Compound, Symmetry, Theory, Calculated bandgap [eV]
Ba4Ge3O10, #139, DD-r2SCANH+SOC, 2.74
HgZn2CdSSe3, Cm, HSE06, 1.31